Simulation summary

According to r2SCAN, the (010) surface plane of Pt3Pb2Se2 [Cmcm] (top layer PtSe2, then Pb) has a work function of 4.45 eV. According to r2SCAN, the (001) surface plane of Fe3Co4Si [I4/mmm] (top layer FeSi, then 2 Co) has a work function of 4.16 eV. At the r2SCAN level, the (0001) surface of C14 ZrAl2 [P63/mmc] (ending in Zr over Al) shows a work function of 3.48 eV. At the r2SCAN level, the (11-20) surface plane of Hf6PtAl2 [P-62m] (top layer Hf, then PtAl2) shows a work function of 4.19 eV. According to r2SCAN, the (10-10) surface plane of LaPdTl [P-62m] (top layer a half-occupied layer of LaPdTl, then Tl) has a work function of 3.50 eV. At the r2SCAN level, the (10-10) surface plane of Y9In3N2 [P-3m1] (top layer a half-occupied layer of YIn, then 2 Y) shows a work function of 3.32 eV. At the r2SCAN level, the (001) surface plane of Y4GeS3 [I4/mmm] (top layer Y2S2, then Y2GeS) shows a work function of 2.18 eV. At the r2SCAN level, the (10-10) surface of Ta4Zn3 [P6/mmm] (ending in half a plane of Ta over 2 Zn) shows a work function of 4.45 eV. According to r2SCAN, the (110) surface plane of Mg6Ir [Cmcm] (top layer Mg, then 2 Mg) has a work function of 3.52 eV. At the r2SCAN level, the (011) surface of BiRu2O7 [I212121] (ending in half a plane of O over O) shows a work function of 6.15 eV. According to r2SCAN, the (101) surface of BaRh2GaGe [I4mm] (ending in half a plane of Ba over Rh and Ga) has a work function of 2.49 eV. At the r2SCAN level, the (110) surface plane of Mg5In2 [Ibam] (top layer Mg, then In) shows a work function of 3.86 eV. At the r2SCAN level, the (001) surface plane of TbIr4B4 [P42/n] (top layer Ir2B2, then Tb) shows a work function of 4.74 eV. At the r2SCAN level, the (10-11) surface plane of MnIn4SnS8 [R3m] (top layer In, then In and 4 S) shows a work function of 4.47 eV. At the r2SCAN level, the (111) surface plane of Lu3SnC [Pm-3m] (top layer C, then Lu3Sn) shows a work function of 4.48 eV. According to r2SCAN, the (111) surface plane of Heusler Co2VGa (top layer a half-occupied layer of Co, then Ga) has a work function of 4.04 eV.